Relaxed structures from a DFT study of interstitial O near the interface of amorphous SiO2 on amorphous InGaZnO4

They can include metastable forms and reference structures, such as a clean host or a free molecule. Learned potentials proposed many of the starting structures, and made any amorphous part.

A periodic cell (Ga40In40O301Si70Zn40, charge +2, net moment 2 μB), relaxed in HSE06:
491
Lattice="11 11 0 -11 11 0 0 0 26.3236" pbc="T T T"
O -6.242 10.331 0.046
O 4.747 10.315 0.034
O -4.119 15.559 0.012
Si -1.673 10.08 0.096
Si 9.317 10.099 0.064
O -3.363 9.98 0.196
O 7.625 9.984 0.161
O -1.212 11.547 0.409
O 9.764 11.566 0.39
O 6.718 12.912 0.407
O 1.568 7.498 0.531
O -4.256 12.908 0.494
O 1.568 18.506 0.523
Zn -2.157 2.16 0.572
Zn 0.451 5.819 0.578
Zn -2.124 13.147 0.578
O -6.341 14.766 0.596
O 4.65 14.772 0.563
Zn 0.45 16.821 0.552
O 2.15 2.515 0.715
Ga -4.719 11.162 0.738
Ga 6.273 11.171 0.692
O 2.158 13.508 0.728
O -8.874 10.45 0.819
O 2.12 10.445 0.824
In -5.59 5.807 0.913
In 5.411 5.82 0.922
O -1.452 6.056 1.015
O -1.451 17.065 0.976
O -4.32 7.452 1.135
O 6.678 7.466 1.095
O -0.986 20.068 1.134
O -0.989 9.05 1.176
Zn 3.019 3.884 1.95
In -2.357 7.604 1.917
Ga 0.924 8.759 1.906
In -2.353 18.623 1.857
Ga 0.926 19.763 1.889
Zn 3.01 14.899 1.959
O -1.917 3.23 2.157
O 1.075 4.764 2.199
In -9.102 12.026 2.185
In 1.887 12.026 2.191
O -1.915 14.242 2.155
O 1.067 15.769 2.177
O -4.968 10.8 2.499
O 6.027 10.841 2.462
O 4.315 5.449 2.674
Zn -6.412 9.424 2.728
Zn 4.579 9.452 2.676
O 4.332 16.451 2.677
O -8.305 8.493 2.848
Ga -0.301 3.652 2.858
O 2.692 8.511 2.852
Ga -0.292 14.649 2.853
O -0.03 7.531 3.118
O -10.275 10.296 3.128
O 0.726 10.298 3.14
O -0.047 18.537 3.084
O -5.009 13.87 3.212
O 6.013 13.913 3.201
O 0.471 13.06 3.338
O 0.488 2.071 3.364
O -7.515 10.956 3.373
O 3.488 10.986 3.36
O -7.841 13.528 3.389
Zn -3.152 13.518 3.392
O 3.144 13.578 3.436
Zn 7.871 13.562 3.456
O 8.158 8.609 3.613
Zn 3.667 7.035 3.725
O -2.826 8.584 3.687
Zn 3.661 18.03 3.747
Zn 7.415 10.367 3.799
Ga -5.448 15.548 3.795
Ga 5.565 15.579 3.808
Zn 0.827 5.943 3.872
Zn -3.598 10.336 3.853
O -3.983 16.656 3.874
Zn 0.805 16.96 3.863
O -3.98 5.693 3.96
In -6.001 12.245 4.024
In 5.023 12.275 3.979
O 5.124 8.288 4.214
Ga -8.787 9.868 4.162
Ga 2.223 9.889 4.163
O -2.46 11.894 4.22
O 8.552 11.902 4.224
O -5.882 8.273 4.287
O -0.696 4.623 4.451
O -0.637 15.57 4.484
In -0.377 0.656 4.643
In -0.38 11.668 4.643
Zn 6.834 7.457 4.763
In -1.027 8.205 4.812
In -1.069 19.222 4.768
Zn -4.166 7.472 4.876
O 2.405 17.175 4.933
O 2.404 6.261 4.97
Ga -8.532 13.242 5.089
Ga 2.535 13.246 5.149
O 6.185 10.983 5.235
O -4.831 10.963 5.281
In -2.593 15.991 5.331
In -2.596 5.025 5.413
O -9.307 11.589 5.431
O 1.707 11.616 5.418
O -6.252 15.667 5.442
O 4.778 15.641 5.474
O 7.321 14.24 5.612
O -3.74 14.252 5.622
O -8.427 9.055 5.728
O 2.589 9.1 5.747
O -0.536 9.918 5.748
O -0.595 20.914 5.742
O -2.442 18.004 5.799
O -2.386 7.022 5.902
Zn 5.083 9.427 5.889
O -6.863 12.892 5.9
O 4.229 12.918 5.886
O 1.748 3.679 5.971
Zn -5.962 9.392 5.97
O 0.161 18.074 6.103
Zn -0.164 3.724 6.226
Ga 3.076 4.97 6.245
O 0.216 7.114 6.205
O -0.911 1.927 6.291
In -3.113 12.321 6.308
In 7.92 12.279 6.333
O -0.915 12.916 6.295
O 1.878 14.597 6.277
Zn -0.14 14.71 6.307
Ga 3.15 16.027 6.27
Ga 1.949 7.569 6.523
Ga 1.862 18.563 6.523
Ga -5.416 14.607 6.761
Ga 5.69 14.612 6.754
O 6.169 8.019 6.863
O -4.783 8.025 6.956
O -1.495 4.849 7.329
In -9.021 10.548 7.275
In 1.974 10.565 7.266
O -1.585 15.844 7.263
O 2.961 17.411 7.45
O 3.113 6.447 7.455
O -6.821 10.233 7.543
O 4.262 10.23 7.506
O -2.93 10.627 7.539
Ga -1.021 17.678 7.491
Ga -0.989 6.712 7.558
Zn -1.044 9.959 7.609
O 8.046 10.573 7.553
Ga -6.569 12.057 7.627
Ga 4.515 12.058 7.592
O -4.944 12.917 7.576
O 6.149 12.913 7.582
Zn -1.051 20.936 7.634
O 3.849 3.964 7.734
O -4.363 4.985 7.701
O -4.51 15.981 7.714
Zn 5.247 6.577 7.891
Ga 7.472 8.824 7.875
Ga -3.491 8.905 7.91
O 4.032 14.948 7.908
O 2.767 12.311 8.228
O -1.822 19.174 8.24
O 1.575 19.672 8.207
Zn -0.549 1.786 8.283
O -1.783 8.226 8.308
O 1.671 8.688 8.28
Zn -0.659 12.743 8.318
Zn -5.311 6.678 8.377
O -10.701 11.056 8.428
O -8.246 12.359 8.434
O -2.554 13.299 8.396
O 8.538 13.281 8.45
Ga 2.406 14.093 8.422
O 0.284 11.046 8.473
Ga -2.988 4.074 8.61
Ga -3.101 15.095 8.562
Ga 2.557 3.175 8.732
O 0.567 14.315 8.711
O 0.696 3.344 8.845
O 0.33 17.234 8.79
O 0.35 6.284 8.912
Ga -4.191 12.438 9.273
O 4.437 7.64 9.405
Ga 6.882 12.508 9.35
In 2.277 18.011 9.398
In 2.278 7.042 9.492
O -6.649 7.65 9.496
In 4.773 9.674 9.547
O -4.184 9.025 9.627
O 6.809 9.031 9.611
O 5.083 11.75 9.633
Ga -0.228 15.727 9.623
Ga -0.186 4.726 9.704
In -6.257 9.63 9.678
O -5.936 11.699 9.665
Zn 4.868 15.159 9.828
Zn 0.905 9.665 9.945
O 6.666 14.318 9.928
O -2.07 15.912 9.873
O -2.032 4.952 9.96
O -4.312 14.227 10.005
Zn 0.911 20.638 9.959
O 3.131 14.107 10.239
O -4.799 6.047 10.454
O -7.645 14.205 10.478
O 2.892 10.179 10.621
O -3.278 11.595 10.646
O 3.403 16.631 10.61
O -8.138 10.099 10.705
O 10.243 10.284 10.764
O 7.698 11.717 10.813
In -7.884 12.134 10.811
In -2.679 9.591 10.93
In 8.294 9.667 10.874
O -0.673 10.203 10.949
In 3.242 12.191 10.878
O -4.757 16.844 10.921
O 3.306 5.95 10.982
Ga 4.842 6.955 11.121
Zn -5.792 15.007 11.08
O 1.388 19.024 11.129
Ga -3.152 5.796 11.228
Ga -6.273 6.745 11.342
O 1.432 8.082 11.324
O 0.455 15.948 11.329
Ga -2.968 16.756 11.283
O -1.22 2.541 11.43
O 0.554 5.027 11.389
O -1.07 13.375 11.369
Zn 2.305 15.312 11.522
In -3.069 13.455 11.555
Ga -0.495 0.863 11.692
Zn 2.417 4.44 11.745
O -2.17 7.312 11.683
O -1.981 18.207 11.727
O 1.252 1.399 11.831
In 7.744 13.647 11.806
Ga -0.317 11.782 11.87
O 1.375 12.477 11.981
O -6.258 8.482 12.108
O 4.753 8.558 12.053
In -0.096 6.997 12.194
O 5.718 13.423 12.318
In 0.18 17.881 12.36
O -4.966 13.332 12.487
O -2.861 15.36 12.525
O -3.428 4.609 12.597
In 2.774 9.349 12.617
Zn -0.609 14.857 12.62
Zn -0.355 3.812 12.659
In -8.307 8.941 12.699
O 7.598 9.427 12.823
O -3.5 9.543 12.871
O -7.307 11.997 12.872
O 3.644 11.929 12.981
O -6.106 15.688 13.081
O 4.564 16.686 13.091
O 9.936 11.031 13.331
O 2.213 17.863 13.403
O 2.524 3.597 13.482
Ga 5.785 9.155 13.538
O -1.128 11.071 13.462
Si 5.118 12.45 13.493
Si -5.905 12.457 13.495
O 2.46 15.155 13.452
O -0.701 5.535 13.63
Zn -2.561 7.946 13.616
Ga -5.285 9.176 13.603
Zn -2.434 18.881 13.551
O -0.657 8.407 13.692
O 5.974 11.082 13.688
Zn 7.936 11.167 13.735
O -0.625 16.517 13.732
O -0.525 19.4 13.685
O -9.618 10.241 13.797
O 1.313 10.184 13.788
Zn -3.112 11.199 13.93
In -9.231 12.535 13.898
In 5.912 15.166 13.884
Si 3.118 16.608 13.914
O -5.09 11.153 13.957
In 1.956 13.047 13.951
O 8.218 13.062 13.981
In -4.22 14.865 14.045
O -0.123 2.584 14.134
O 2.071 7.066 14.148
O -0.15 13.654 14.115
Si -0.175 20.902 14.126
Si 3.906 4.037 14.198
Si -0.213 9.888 14.169
O -2.824 13.148 14.239
O 6.625 7.652 14.356
O -4.366 7.767 14.486
O 4.07 9.238 14.468
O -6.955 9.199 14.554
O -6.198 13.655 14.631
O 4.997 13.483 14.701
Si -1.534 2.507 14.94
Si -1.442 13.545 15.069
Si -1.229 5.435 15.158
Si -1.15 16.489 15.241
O 1.92 7.394 15.28
O -1.901 4.003 15.443
O 3.625 5.026 15.442
O -2.348 6.611 15.38
O -2.313 17.646 15.378
O -4.642 5.251 15.5
O -4.502 16.174 15.504
O 3.408 16.606 15.506
Si -3.991 6.669 15.647
O -1.829 15.048 15.576
Si -3.969 17.661 15.586
O -0.647 9.995 15.736
O -0.668 21.052 15.67
O -8.683 12.737 15.829
O 2.085 12.932 15.923
O 0.015 5.622 16.146
Si 4.049 9.656 16.057
O -1.318 1.542 16.213
Si -6.953 9.541 16.156
O 0.076 16.725 16.22
O 5.372 10.542 16.283
O -1.206 12.524 16.284
O -5.627 10.432 16.41
O 2.734 10.455 16.5
O 7.876 10.746 16.463
O -3.09 10.763 16.451
O -8.277 10.299 16.654
Si -1.481 10.981 16.7
Si 9.474 11.004 16.654
O 6.64 7.312 16.997
O 4.216 8.37 17.001
O 4.359 14.661 17.018
Si 3.595 16.06 17.028
Si 3.638 4.907 17.066
O -4.292 7.276 17.107
O -6.747 8.25 17.076
Si -8.514 11.843 17.137
Si 2.449 11.946 17.115
Si 6.493 11.153 17.248
Si -4.469 11.056 17.308
O -6.553 14.566 17.322
O 6.277 12.746 17.392
O -4.718 12.645 17.476
O 2.101 4.875 17.577
Si 0.584 5.439 17.633
O 2.11 15.927 17.675
Si 0.602 16.495 17.715
Si 5.246 7.435 17.818
O 4.453 6.039 17.881
Si -5.694 7.366 17.92
Si 4.925 13.481 17.936
O 3.755 12.367 17.992
O 4.51 16.975 18.011
O -9.8 11.951 18.102
O -7.245 12.229 18.093
Si -6.051 13.308 18.146
O -1.098 10.715 18.228
O 9.905 10.733 18.172
O 1.239 11.871 18.177
O 0.58 6.929 18.266
O 0.561 17.976 18.356
O -0.386 4.476 18.495
O -0.391 15.501 18.52
O 6.46 10.495 18.72
O -4.421 10.401 18.776
Si -0.082 0.681 19.021
Si -0.068 11.657 19.07
O -0.93 2.024 19.307
O 5.718 8.035 19.252
O -0.895 13.021 19.315
O -5.247 7.985 19.354
O 5.303 14.069 19.399
O 2.596 8.053 19.57
O -5.653 13.815 19.628
O 2.604 19.081 19.639
Si 1.158 7.324 19.708
Si -0.657 3.531 19.779
Si -0.654 14.534 19.791
Si 1.162 18.362 19.786
Si -5.091 9.504 19.938
Si 5.852 9.55 19.871
O -6.616 9.905 20.323
O 4.326 9.9 20.293
O -10.647 11 20.404
O 3.123 3.925 20.461
O 1.366 5.968 20.543
O 0.171 8.336 20.488
O 0.325 10.969 20.462
O 3.106 14.977 20.484
O 1.347 17.004 20.62
O 0.181 19.381 20.558
O 0.653 3.474 20.711
O -1.891 4.078 20.69
O 0.644 14.496 20.732
Si 4.691 14.821 20.674
O -1.911 15.051 20.689
Si 3.336 8.752 20.836
Si -6.315 14.726 20.776
Si -7.651 8.804 20.887
O -5.72 16.234 20.89
O 5.255 16.33 20.877
Si 1.781 4.526 21.108
Si 1.767 15.549 21.143
O 6.698 9.721 21.225
O -4.256 9.696 21.291
Si 0.627 9.652 21.332
Si 0.642 20.728 21.339
O 4.077 7.577 21.678
O 2.194 9.485 21.71
O -8.789 9.587 21.725
O -6.946 7.636 21.771
O 4.979 13.972 22.013
Si 5.041 6.338 22.053
Si -5.989 6.373 22.086
O -6.114 13.965 22.18
Si -2.183 3.944 22.276
Si -2.2 14.937 22.276
O -4.531 6.932 22.444
O 6.502 6.915 22.376
O -3.507 14.041 22.548
O 7.55 13.994 22.541
O 1.943 4.715 22.695
O -0.154 9.757 22.718
Si 6.744 10.331 22.744
O 1.903 15.7 22.735
O -0.171 20.859 22.705
O -2.101 8.013 22.844
Si -4.218 10.331 22.797
O -2.084 19.027 22.818
O -4.897 11.795 22.874
O 6.069 11.796 22.857
O -0.84 3.426 23.004
O -2.471 5.389 22.994
O 8.324 10.583 23.036
Si 6.115 13.394 22.992
O -0.872 14.383 23.005
O -2.437 16.398 22.984
O -2.637 10.582 23.089
Si -4.897 13.386 23.06
Si -3.145 6.854 23.221
Si -3.126 17.862 23.186
O 4.391 5.558 23.342
O 4.365 16.535 23.339
Si -1.552 9.44 23.41
Si 9.434 9.473 23.373
O 6.098 9.332 23.814
Si 2.94 5.059 23.903
O -4.876 9.351 23.871
Si 2.92 16.05 23.92
O 5.774 13.856 24.513
Si -0.432 3.464 24.572
O -5.188 13.806 24.595
Si -0.445 14.448 24.568
O 2.381 6.343 24.736
O 0.737 2.38 24.815
O 2.983 3.7 24.798
O -3.402 6.901 24.83
O 0.723 13.368 24.833
O 2.968 14.689 24.809
O 2.383 17.341 24.755
O -3.413 17.902 24.791
O -1.308 9.398 24.997
O -1.327 20.428 24.96
O -8.156 9.094 25.083
O 2.824 9.088 25.08
O -8.026 11.927 25.118
O 2.962 11.92 25.121
O -0.117 15.943 25.15
O -0.108 4.953 25.172
O -1.864 3.201 25.323
O -1.874 14.192 25.328
Si 2.243 2.376 25.422
Si 2.232 13.367 25.433
In 6.209 8.442 25.608
In -2.3 16.277 25.639
In -2.29 5.278 25.667
Si 2.761 7.58 25.713
In -4.777 8.441 25.65
Si 2.771 18.588 25.718
Si -7.839 10.489 25.893
Si 3.146 10.479 25.89
Si -5.031 14.208 26.147
Si 5.945 14.22 26.077
O -6.676 7.298 26.199
O 4.315 7.294 26.192
O -4.13 4.558 26.296

A periodic cell (Ga40In40O301Si70Zn40, charge +1, net moment 1 μB), relaxed in HSE06:
491
Lattice="11 11 0 -11 11 0 0 0 26.3236" pbc="T T T"
O -6.234 10.335 0.026
O 4.747 10.315 0.024
O -4.122 15.559 0.012
Si -1.675 10.084 0.094
Si 9.312 10.09 0.066
O -3.364 9.98 0.198
O 7.62 9.982 0.154
O -1.217 11.553 0.401
O 9.764 11.559 0.375
O 6.719 12.91 0.397
O 1.563 7.496 0.513
O -4.258 12.906 0.492
O 1.562 18.51 0.53
Zn -2.156 2.154 0.561
Zn 0.451 5.814 0.576
Zn -2.132 13.151 0.595
O -6.346 14.762 0.588
O 4.653 14.772 0.554
Zn 0.443 16.822 0.562
O 2.143 2.514 0.705
Ga -4.721 11.162 0.739
Ga 6.272 11.172 0.69
O 2.165 13.515 0.723
O -8.859 10.459 0.817
O 2.114 10.454 0.805
In -5.589 5.802 0.92
In 5.403 5.818 0.917
O -1.452 6.051 1.006
O -1.459 17.068 0.975
O -4.314 7.443 1.131
O 6.67 7.465 1.088
O -0.997 20.063 1.142
O -0.99 9.054 1.169
Zn 3.006 3.882 1.949
In -2.349 7.601 1.911
Ga 0.921 8.753 1.897
In -2.366 18.619 1.865
Ga 0.917 19.747 1.91
Zn 2.998 14.904 1.968
O -1.931 3.22 2.147
O 1.063 4.755 2.191
In -9.106 12.023 2.183
In 1.88 12.029 2.181
O -1.935 14.249 2.169
O 1.054 15.767 2.182
O -4.979 10.791 2.496
O 6.031 10.84 2.456
O 4.308 5.44 2.663
Zn -6.422 9.418 2.743
Zn 4.585 9.449 2.666
O 4.317 16.445 2.676
Ga -0.313 3.642 2.85
O 2.688 8.511 2.825
O -8.315 8.488 2.859
Ga -0.306 14.648 2.859
O -0.043 7.521 3.095
O -10.281 10.289 3.123
O 0.725 10.295 3.123
O -0.057 18.523 3.092
O -5.02 13.863 3.203
O 5.999 13.908 3.192
O 0.468 2.056 3.348
O 3.488 10.99 3.325
O 0.449 13.049 3.317
O -7.522 10.949 3.38
O -7.857 13.518 3.38
Zn -3.16 13.524 3.425
O 3.128 13.582 3.438
Zn 7.857 13.55 3.449
O 8.153 8.608 3.617
Zn 3.661 7.036 3.707
O -2.831 8.589 3.672
Zn 7.398 10.359 3.816
Ga -5.455 15.542 3.788
Ga 5.548 15.569 3.811
Zn 3.65 18.025 3.76
O -3.997 5.684 3.944
Zn 0.805 5.934 3.88
Zn -3.605 10.336 3.853
O -3.993 16.652 3.871
Zn 0.794 16.949 3.885
In -6.008 12.24 4.024
In 5.014 12.271 3.979
Ga 2.227 9.895 4.139
O 5.123 8.279 4.189
Ga -8.8 9.872 4.175
O -2.46 11.885 4.223
O 8.537 11.897 4.231
O -5.887 8.264 4.292
O -0.712 4.608 4.438
O -0.644 15.561 4.494
In -0.39 0.651 4.646
In -0.379 11.665 4.642
Zn 6.822 7.455 4.772
In -1.033 8.205 4.793
In -1.078 19.212 4.776
O 2.404 6.251 4.939
Zn -4.169 7.466 4.871
O 2.398 17.17 4.943
Ga -8.54 13.236 5.087
O 6.154 10.968 5.231
Ga 2.536 13.251 5.158
O -4.84 10.957 5.277
In -2.603 15.989 5.333
In -2.612 5.017 5.396
O -9.317 11.584 5.425
O 1.715 11.613 5.397
O -6.264 15.647 5.432
O 4.765 15.644 5.478
O -3.74 14.24 5.605
O 7.299 14.234 5.603
O -8.439 9.05 5.736
O 2.652 9.097 5.702
O -0.474 9.898 5.729
O -0.573 20.901 5.738
O -2.453 17.998 5.795
O 1.73 3.683 5.939
O -2.395 7.019 5.868
Zn 5.036 9.418 5.888
O -6.872 12.885 5.892
O 4.233 12.925 5.884
Zn -5.958 9.383 5.98
O 0.22 7.087 6.145
O 0.15 18.064 6.114
Zn -0.176 3.715 6.229
Ga 3.064 4.964 6.231
O -0.919 1.918 6.295
In -3.114 12.316 6.316
In 7.913 12.29 6.345
O -0.915 12.903 6.302
O 1.863 14.598 6.273
Zn -0.151 14.702 6.331
Ga 3.139 16.023 6.287
Ga 1.951 7.582 6.481
Ga 1.848 18.565 6.542
O 6.165 8.021 6.836
Ga -5.437 14.603 6.764
Ga 5.676 14.612 6.758
O -4.78 8.016 6.961
In 1.98 10.556 7.245
O -1.521 4.838 7.295
In -9.032 10.547 7.282
O -1.6 15.843 7.266
O 3.143 6.459 7.401
Ga -0.967 6.684 7.525
O -6.823 10.227 7.542
O 4.257 10.235 7.527
O -2.887 10.593 7.479
O 8.056 10.562 7.514
O 2.94 17.405 7.464
Ga -1.026 17.671 7.51
Zn -1.01 9.921 7.586
Ga -6.586 12.054 7.624
Ga 4.501 12.061 7.602
O -4.958 12.912 7.569
O 6.137 12.914 7.591
Zn -1.054 20.922 7.626
O 3.821 3.948 7.726
O -4.371 4.985 7.697
O -4.523 15.979 7.699
Zn 5.228 6.596 7.869
Ga 7.453 8.833 7.864
Ga -3.47 8.893 7.894
O 4.012 14.941 7.91
O 1.648 8.671 8.171
O 2.745 12.312 8.189
O -1.842 19.168 8.235
O 1.569 19.667 8.218
Zn -0.563 1.781 8.298
O -1.765 8.195 8.276
Zn -0.678 12.72 8.332
Zn -5.277 6.682 8.413
O -10.717 11.047 8.431
O -8.263 12.35 8.415
O -2.573 13.303 8.394
Ga 2.387 14.079 8.437
O 0.287 11.03 8.468
O 8.522 13.288 8.453
Ga -2.988 4.088 8.609
Ga -3.111 15.104 8.558
O 0.545 14.309 8.709
Ga 2.545 3.164 8.76
O 0.388 6.208 8.811
O 0.323 17.225 8.806
O 0.68 3.321 8.852
Ga -4.228 12.463 9.282
In 2.275 7.035 9.413
O 4.43 7.688 9.368
Ga 6.848 12.54 9.371
In 2.281 18.003 9.415
O -6.65 7.65 9.507
O -4.169 9.045 9.606
O 6.798 9.073 9.595
In 4.748 9.708 9.602
Ga -0.235 15.716 9.643
Ga -0.165 4.725 9.72
In -6.252 9.63 9.676
O -5.956 11.702 9.66
O 5.053 11.785 9.655
Zn 4.838 15.143 9.837
Zn 0.88 9.671 9.937
O 6.651 14.351 9.931
O -2.079 15.908 9.877
O -2.014 4.959 9.952
O -4.348 14.249 10.002
Zn 0.908 20.641 9.972
O 3.108 14.089 10.242
O -4.748 6.111 10.458
O -7.675 14.181 10.496
O -3.29 11.612 10.621
O 3.437 16.61 10.618
O -8.136 10.094 10.704
O 2.876 10.188 10.689
O 3.408 5.841 10.765
O 10.235 10.29 10.771
O 7.687 11.751 10.817
In -7.879 12.13 10.845
In -2.67 9.608 10.927
In 8.279 9.703 10.857
O -0.689 10.265 10.95
O -4.747 16.883 10.911
In 3.219 12.192 10.96
Zn -5.854 15.077 11.014
Ga 4.833 6.979 11.079
O 1.349 8.077 11.081
O 1.391 19.019 11.134
Ga -3.1 5.843 11.231
O 0.46 15.947 11.342
Ga -2.971 16.763 11.29
O -1.205 2.547 11.438
O 0.579 5.037 11.394
Ga -6.247 6.749 11.35
O -1.091 13.4 11.378
In -3.089 13.472 11.541
Zn 2.308 15.302 11.541
Ga -0.497 0.863 11.711
O -2.114 7.342 11.689
O -1.968 18.203 11.73
Zn 2.452 4.542 11.813
In 7.759 13.685 11.81
O 1.254 1.352 11.853
Ga -0.32 11.815 11.89
O 4.755 8.583 12.008
O 1.351 12.56 11.996
O -6.249 8.489 12.117
In 0.011 7.009 12.282
O 5.735 13.477 12.333
In 0.18 17.882 12.371
O -4.937 13.27 12.517
O -2.868 15.365 12.529
O -3.406 4.647 12.59
Zn -0.625 14.863 12.638
Zn -0.323 3.818 12.665
In -8.296 8.945 12.706
In 2.706 9.199 12.664
O 7.588 9.452 12.801
O -3.507 9.566 12.852
O -7.288 11.936 12.895
O 3.643 12.07 13.046
O -6.101 15.617 13.058
O 4.583 16.711 13.104
O 2.901 6.43 13.289
O 9.933 11.028 13.348
O 2.222 17.874 13.411
O 2.535 3.522 13.471
O 1.944 7.295 13.499
Ga 5.769 9.176 13.508
O -1.15 11.114 13.48
Si -5.895 12.425 13.522
Si 5.146 12.512 13.523
O 2.475 15.173 13.471
Zn -2.447 18.903 13.531
O -0.735 5.523 13.624
Zn -2.538 7.974 13.592
Ga -5.272 9.18 13.614
O -0.657 8.466 13.697
O 1.294 10.283 13.74
O 5.966 11.112 13.664
Zn 7.926 11.191 13.724
O -0.626 16.522 13.745
O -0.534 19.399 13.694
O -9.617 10.225 13.817
Zn -3.115 11.224 13.922
In -9.225 12.513 13.913
In 5.958 15.213 13.897
Si 3.134 16.623 13.923
O -5.083 11.13 14.02
In 1.93 13.059 13.983
O 8.237 13.083 13.982
In -4.239 14.854 14.038
O -0.11 2.584 14.141
O -0.165 13.675 14.149
Si -0.178 20.897 14.139
Si 3.898 4.003 14.191
Si -0.209 9.941 14.175
O 6.635 7.675 14.332
O -2.836 13.17 14.293
O -4.32 7.794 14.497
O 4.082 9.259 14.458
O -6.944 9.184 14.573
O -6.2 13.627 14.647
O 5.124 13.52 14.755
Si -1.518 2.519 14.949
Si -1.454 13.57 15.11
Si -1.206 5.445 15.165
Si -1.153 16.511 15.255
O 3.629 4.981 15.443
O -2.313 6.626 15.418
O -2.313 17.667 15.386
O -1.872 4.011 15.475
O -4.62 5.291 15.524
O -4.504 16.194 15.477
O 3.427 16.625 15.516
O -1.825 15.076 15.618
Si -3.973 17.68 15.564
Si -3.952 6.701 15.666
O -0.663 21.048 15.687
O -0.615 10.044 15.751
O -8.694 12.721 15.85
Si 4.047 9.666 16.043
O 2.088 12.968 15.957
O 0.064 5.646 16.12
O -1.309 1.543 16.217
Si -6.947 9.526 16.173
O 0.081 16.755 16.226
O 5.372 10.551 16.286
O -1.213 12.553 16.329
O -5.62 10.405 16.451
O 2.737 10.479 16.482
O -3.076 10.76 16.476
O 7.877 10.753 16.464
O -8.269 10.287 16.672
Si -1.471 11.001 16.72
Si 9.475 11.008 16.659
O 6.628 7.336 16.972
O 4.198 8.385 16.999
O 4.351 14.663 17.028
Si 3.61 16.074 17.034
Si 3.647 4.902 17.061
O -4.274 7.315 17.122
O -6.756 8.232 17.091
Si 2.458 11.957 17.125
Si 6.494 11.158 17.247
Si -8.51 11.83 17.153
Si -4.456 11.049 17.324
O 6.287 12.751 17.407
O -6.54 14.569 17.351
O -4.713 12.638 17.484
O 2.116 4.876 17.591
Si 0.606 5.457 17.613
O 2.122 15.963 17.684
Si 0.61 16.516 17.716
Si 5.238 7.448 17.798
O 4.459 6.045 17.864
Si -5.68 7.369 17.928
Si 4.931 13.486 17.94
O 3.767 12.367 18.005
O 4.543 16.966 18.022
O -9.789 11.93 18.13
O -7.239 12.224 18.105
O -1.089 10.722 18.247
O 9.899 10.741 18.182
O 1.256 11.866 18.199
Si -6.043 13.301 18.155
O 0.593 6.942 18.26
O 0.557 17.994 18.367
O -0.38 4.5 18.474
O -0.376 15.514 18.524
O 6.469 10.499 18.72
O -4.401 10.409 18.8
Si -0.088 0.688 19.029
Si -0.055 11.662 19.084
O 5.714 8.04 19.238
O -0.925 2.044 19.291
O -0.878 13.031 19.326
O -5.246 7.99 19.367
O 5.309 14.082 19.402
O 2.607 8.071 19.566
O -5.641 13.796 19.643
O 2.606 19.099 19.644
Si 1.172 7.335 19.699
Si -0.651 3.553 19.755
Si -0.644 14.546 19.793
Si 1.165 18.379 19.792
Si -5.082 9.507 19.949
Si 5.86 9.549 19.865
O -6.606 9.916 20.334
O 4.34 9.907 20.305
O -10.676 11.019 20.427
O 3.13 3.921 20.457
O 1.39 5.982 20.538
O 0.184 8.343 20.487
O 0.332 10.978 20.482
O 3.109 14.99 20.486
O 1.355 17.022 20.627
O 0.185 19.396 20.566
O 0.655 3.493 20.692
O -1.885 4.095 20.673
O 0.649 14.513 20.743
Si 4.694 14.832 20.675
O -1.904 15.059 20.69
Si 3.346 8.758 20.836
Si -6.309 14.719 20.777
Si -7.649 8.821 20.892
O -5.713 16.227 20.888
O 5.255 16.341 20.884
Si 1.79 4.534 21.095
Si 1.772 15.566 21.146
O 6.713 9.714 21.219
O -4.249 9.69 21.304
Si 0.638 9.655 21.338
Si 0.64 20.744 21.349
O 4.082 7.574 21.673
O 2.206 9.487 21.715
O -8.787 9.612 21.724
O -6.951 7.648 21.778
Si 5.046 6.335 22.047
O 4.98 13.979 22.012
Si -5.989 6.386 22.09
O -6.115 13.965 22.186
Si -2.179 3.953 22.259
Si -2.197 14.937 22.276
O -4.531 6.945 22.444
O 6.507 6.913 22.369
O -3.505 14.041 22.542
O 7.554 14 22.521
O 1.947 4.714 22.685
O -0.142 9.75 22.726
Si 6.751 10.33 22.736
O 1.907 15.717 22.738
O -0.162 20.855 22.724
O -2.098 8.018 22.841
Si -4.208 10.333 22.803
O 6.081 11.799 22.84
O -2.08 19.023 22.815
O -4.892 11.795 22.876
O -0.839 3.433 22.99
O -2.473 5.395 22.98
O 8.33 10.578 23.038
Si 6.123 13.397 22.981
O -0.873 14.381 23.011
O -2.437 16.396 22.987
O -2.626 10.589 23.087
Si -4.894 13.386 23.06
Si -3.143 6.86 23.217
Si -3.125 17.861 23.184
O 4.395 5.557 23.336
O 4.369 16.548 23.346
Si -1.546 9.442 23.41
Si 9.437 9.466 23.379
O 6.099 9.335 23.806
Si 2.941 5.06 23.894
O -4.862 9.353 23.879
Si 2.924 16.059 23.926
O 5.786 13.856 24.503
Si -0.431 3.465 24.559
O -5.182 13.807 24.594
Si -0.446 14.449 24.574
O 2.381 6.348 24.718
O 0.739 2.382 24.799
O 2.982 3.704 24.792
O -3.398 6.902 24.826
O 0.728 13.372 24.832
O 2.974 14.693 24.803
O 2.385 17.344 24.767
O -3.416 17.902 24.788
O -1.31 9.399 24.997
O -1.331 20.409 24.965
O -8.156 9.095 25.085
O 2.826 9.091 25.07
O -8.024 11.93 25.106
O 2.969 11.927 25.111
O -0.108 4.952 25.162
O -0.119 15.945 25.152
O -1.862 3.197 25.311
O -1.872 14.192 25.338
Si 2.242 2.377 25.414
Si 2.237 13.372 25.429
In 6.203 8.444 25.602
In -2.304 16.278 25.64
In -2.289 5.275 25.659
Si 2.758 7.582 25.701
In -4.776 8.44 25.657
Si 2.769 18.592 25.73
Si -7.833 10.494 25.887
Si 3.146 10.484 25.881
Si -5.032 14.206 26.147
Si 5.948 14.22 26.07
O -6.678 7.302 26.212
O 4.312 7.293 26.18
O -4.128 4.559 26.29
